DFT results

Within PBEsol, GeSi3O8 in Cmmm is found to have an electron effective mass of 0.42 m₀.